Computed values

Hf$_{3}$Zr$_{5}$N$_{8}$ (P$\bar{6}$m2), P$\bar{6}$m2 site ordering, fraction of unlike pairs = 38%; MACE-MPA-0 (machine-learned potential); average volume per atom: 12.0 Å³ per atom
HfVTe$_{4}$, freestanding sheet; PBE; near-Fermi-level density of states (DOS, window half-width ≈ 0.2 eV): 0.763 states/eV per atom; max. atomic spin moment m$_{s}$: 0.001 Bohr magnetons; spin polarization P close to the Fermi level: 55.48 %
VReSe4 (P-6m2); rev-vdW-DF2 (remark: doubtful: it includes the strain energy of another functional's geometry); ΔE$_{f}$: -0.42 eV per atom
NiInSn2 (P-6m2); LDA; average volume per atom: 21.5 Å³ per atom
HfMo$_{2}$N$_{3}$ (P6$_{3}$/mmc); WC (remark: doubtful: it includes the strain energy of another functional's geometry); relative energy E$_{rel}$ (reference: P$\bar{3}$m1 ordering): -3.911 meV per atom
TiPd$_{6}$Ge$_{3}$Si$_{3}$ (P3m1); PBE (remark: not the ground state); near-Fermi-level density of states (DOS, window half-width ≈ 0.4 eV): 0.537 states/eV per atom; spin polarization P close to the Fermi level: 9.22 %; max. atomic spin moment m$_{s}$: 0.591 Bohr magnetons
Sn$_{2}$C$_{3}$Si$_{3}$ (P3m1); MACE-MPA-0 (machine-learned potential) (remark: without LO-TO splitting); maximum zone-center phonon frequency (no LO-TO splitting): 841 cm-1
WMo$_{3}$O$_{12}$ (Pm), -1.5% strain applied along the [100] axis; rVV10; average volume per atom: 12.8 Å³ per atom
InAlAsBi (Pmm2); PET-OMat-S (machine-learned potential); ΔE$_{f}$: -0.09 eV per atom
InHF$_{2}$ (P4/mmm), biaxially strained by -1.6% in the (001) plane; PBEsol; average electron effective mass: 0.29 m_0
GaB$_{3}$N$_{3}$As (Pmm2); PBE+D3(BJ); ΔE$_{f}$: 0.08 eV per atom
PdCuIn (P3m1); PBE; average volume per atom: 16.3 Å³ per atom